## tetragonal MgN2 (#139)
PET-OMAD-S (machine-learned potential) results
average volume per atom: 9.6 Å³/atom